DFT results

## 1T-hafnium disulfide in #164
GW (G₀W₀@LDA) results
calculated band gap: 1.86 eV
measured: band gap = 1.9 eV